| Crystal | Symmetry | Case | Functional | Remark | Formation energy [eV] |
|---|---|---|---|---|---|
| RbScS₂O₈ | P-3 | neutral hydrogen interstitial (Hᵢ), pure-element reservoirs, 36-atom supercell | DFT (PBEsol) | - | 2.33 |
| SrAlNbO₅ | C2/c | neutral strontium interstitial (Srᵢ), pure-element reservoirs, 32-atom supercell | mBEEF | doubtful: it includes the strain energy of another functional's geometry | 1.61 |
| Au₂Ag₃ | C2/m | neutral vacant silver site (Vac_{Ag}) (site 2 of 2), supercell of 30 atoms, under silver-rich conditions | r2SCAN meta-GGA | - | 0.81 |
| Pb5S2Se3 | Immm | neutral Pb vacancy (next to 2 S and 4 Se), 30-atom cell, from the pure elements | HSE06 hybrid DFT | doubtful: it includes the strain energy of another functional's geometry | 2.68 |
| BeHg₃Te₄ | P-43m | neutral vacant beryllium site (Vac_{Be}), pure-element reservoirs, 32-atom supercell | HSE06 hybrid DFT | doubtful: it includes the strain energy of another functional's geometry | 2.25 |
| V₂Ru₃Ir₃ | Pm | neutral ruthenium antisite on the vanadium site (Ru_{V}) (site 1 of 2), pure-element reservoirs, 32-atom supercell | BEEF-vdW | doubtful: it includes the strain energy of another functional's geometry | 0.75 |
| TlMnSbI₆ | P312 | neutral hydrogen interstitial (Hᵢ), pure-element reservoirs, 27-atom supercell | r2SCAN+rVV10 | - | 1.34 |
| W₅CrN₆ | P3m1 | neutral tungsten antisite on the chromium site (W_{Cr}), pure-element reservoirs, 48-atom supercell | SOGGA11 | doubtful: it includes the strain energy of another functional's geometry | 0.93 |
| Mg₅Sc₃ | Cmmm | neutral vacant magnesium site (Vac_{Mg}) (site 3 of 3), supercell of 32 atoms, under magnesium-rich conditions | HSE06 hybrid DFT | doubtful: it includes the strain energy of another functional's geometry | 1.59 |
| shandite Ni₃Pb₂S₂ | - | neutral vacant sulfur site (Vac_{S}), pure-element reservoirs, 28-atom supercell | r2SCAN+rVV10 | - | 3.13 |
| Hf₂ZrAl | P4/mmm | neutral hafnium antisite on the zirconium site (Hf_{Zr}), pure-element reservoirs, 32-atom supercell | PET-OMAD-S (machine-learned potential) | - | 0.11 |
| Ba2Ca2As2O | I4/mmm | neutral Ca-on-Ba antisite, 35-atom cell, from the pure elements | HSE06 hybrid DFT | doubtful: it includes the strain energy of another functional's geometry | 0.23 |
| ordered Sn₀.₀₆₂₅Si₀.₄₃₇₅Ge₀.₅ | Amm2 | neutral vacant silicon site (Vac_{Si}) (site 3 of 4), pure-element reservoirs, 48-atom supercell | r2SCAN meta-GGA | doubtful | 3.18 |
| WMo8 | I4/mmm | neutral Mo vacancy (next to 6 Mo and 2 W), 27-atom cell, W-rich | r2SCAN+SOC | doubtful: it includes the strain energy of another functional's geometry | 3.38 |
| LaRh₂GaGe | I4mm | neutral vacant lanthanum site (Vac_{La}), pure-element reservoirs, 25-atom supercell | r2SCAN meta-GGA | - | 4.17 |
| ordered Hf₀.₅Zr₀.₅Cr₂ | F-43m | neutral vacant hafnium site (Vac_{Hf}), pure-element reservoirs, 24-atom supercell | DFT-LDA | doubtful: it includes the strain energy of another functional's geometry | 5.76 |
| HfGe | Fm-3m | neutral vacant germanium site (Vac_{Ge}), supercell of 32 atoms, under germanium-rich conditions | r2SCAN meta-GGA | - | 2.74 |
| LaCu₃Ga₄ | P4/mmm | neutral copper antisite on the gallium site (Cu_{Ga}), pure-element reservoirs, 32-atom supercell | DFT (PBEsol) | - | 0.80 |
| ordered GaP₀.₇₅Sb₀.₂₅ | I-42m | neutral vacant phosphorus site (Vac_{P}) (site 1 of 2), pure-element reservoirs, 32-atom supercell | r2SCAN meta-GGA | - | 3.48 |
| LaZn₄ | Cmcm | neutral vacant lanthanum site (Vac_{La}), supercell of 30 atoms, under zinc-rich conditions | BEEF-vdW | doubtful: it includes the strain energy of another functional's geometry | 1.63 |
| HfZr₃NbN₅ | I4mm | neutral niobium antisite on the hafnium site (Nb_{Hf}), pure-element reservoirs, 50-atom supercell | r2SCAN meta-GGA | doubtful: the cells may differ in a second way, such as a distortion that only some of them made, so their differences needn't come from the stated change | 1.36 |
| W3MoS4Se2Te2 | P3m1 | neutral Mo vacancy, 48-atom cell, from the pure elements | rVV10 | doubtful | 5.60 |
| Te-I | - | neutral lithium interstitial (Liᵢ), pure-element reservoirs, 27-atom supercell | DFT (PBEsol) | doubtful | -0.74 |
| LaOH | F-43m | neutral O vacancy, 24-atom cell, from the pure elements | PBEsol+D3 | doubtful: it includes the strain energy of another functional's geometry | 6.58 |
| Sr₂CaPd₃Sb₄ | P-4m2 | neutral vacant antimony site (Vac_{Sb}) (site 2 of 3), pure-element reservoirs, 30-atom supercell | SOGGA11 | doubtful: it includes the strain energy of another functional's geometry | 1.04 |
| La2IrRhP2O2 | P-4m2 | neutral O vacancy (site 1 of 2), 32-atom cell, from the pure elements | r2SCAN meta-GGA | - | 5.75 |
| Pt₅B₂ | P-1 | neutral vacant boron site (Vac_{B}), supercell of 28 atoms, under boron-rich conditions | HSE06 hybrid DFT | doubtful: it includes the strain energy of another functional's geometry | 1.20 |
| I | C2 | neutral lattice vacancy (Vac_{I}) (site 1 of 4), pure-element reservoirs, 24-atom supercell | optPBE-vdW | doubtful: it includes the strain energy of another functional's geometry | 1.18 |
| BaRh2Si9 | P-1 | neutral Rh vacancy (site 2 of 2), 48-atom cell, from the pure elements | optB88-vdW | doubtful: it includes the strain energy of another functional's geometry | 4.12 |
| Ca₂PdNi₃As₄ | P-4m2 | neutral vacant nickel site (Vac_{Ni}) (4-fold site), pure-element reservoirs, 30-atom supercell | SevenNet-l3i5 (machine-learned potential) | - | 0.62 |
| Sc₄InC₂S | P-6m2 | neutral sulfur antisite on the indium site (S_{In}), pure-element reservoirs, 32-atom supercell | r2SCAN+rVV10 | - | -1.34 |
| Pd₃Cu₁₃ | Amm2 | neutral boron interstitial (Bᵢ), supercell of 32 atoms, under palladium-rich conditions | PET-OMAD-S (machine-learned potential) | - | 0.63 |